Simulation summary

Calculations on the (10-10) surface plane of zinc telluride (ZnTe) (space group No. 186) (3.7 Å thick) with r²SCAN yield an ionization potential (IP) of 5.67 eV. In experiments on ZnTe (F-43m), the ionisation energy is 5.79 eV. With GGA-PBEsol, we obtain for the (001) surface of RuSeTe (space group P213) (9.2 Å film) an ionization potential (IP) of 4.85 eV. Calculations on a two-dimensional structure of indium aluminum sulfide InAlS3 (space group No. 12) (2L) with r2SCAN+D3(BJ) yield an ionization potential (IP) of 7.13 eV. Calculations on the (11-20) surface of GaBNP (space group P3m1) (7.9 Å film) with LDA yield an ionization potential (IP) of 5.54 eV. With WC, we obtain for the (100) surface plane of sodium magnesium aluminum sulfide NaMg2AlS4 (space group No. 121) (15.0 Å thick) an ionization potential (IP) of 5.73 eV. With HSE06, we obtain for a thin (001)-oriented layer of rubidium silver sulfide RbAgS3 (~10 Å thick, indexed on the ordered crystal's axes, outermost S replaced by Se) an ionization potential (IP) of 5.20 eV. Calculations on the (010) surface of HgSnS (space group P21/m) (11.9 Å film) with HSEsol yield an ionization potential (IP) of 4.32 eV. Calculations on a Te-on-Se substitution in a sheet of MgPSe3 (substitution level 1/24) with rev-vdW-DF2 yield an ionization potential (IP) of 6.01 eV. With r²SCAN, we obtain for the (11-20) surface plane of cadmium mercury zinc telluride CdHgZn3Te5 (space group No. 160) (6.6 Å thick) an ionization potential (IP) of 5.41 eV. Calculations on a thin (100)-oriented layer of K2CdSiTe4 (thickness ≈ 13 Å, indices referred to the ordered cell) with r²SCAN yield an ionization potential (IP) of 5.55 eV. With GGA-PBEsol, we obtain for the (110) surface of RbCuC2 (space group P4/mmm) (12.6 Å film) an ionization potential (IP) of 4.48 eV. With TM, we obtain for the (110) surface plane of rubidium silver telluride RbAg3Te2 (space group No. 12) (4.3 Å thick) an ionization potential (IP) of 4.36 eV. With LDA, we obtain for the (100) surface of Ca2CdAsBi (space group Cmc21) (4.5 Å film) an ionization potential (IP) of 4.02 eV. With HISS, we obtain for orthorhombic TlO4Cl(010) surface (space group No. 62) (8.6 Å thick) an ionization potential (IP) of 8.93 eV. Calculations on the (001) surface plane of indium aluminum selenide InAlSe2 (space group No. 15) (22.1 Å thick) with GGA-PBEsol yield an ionization potential (IP) of 4.41 eV. With mBEEF, we obtain for the (10-10) surface plane of sodium lanthanum chloride Na3LaCl6 (space group No. 148) (8.1 Å thick) an ionization potential (IP) of 7.49 eV.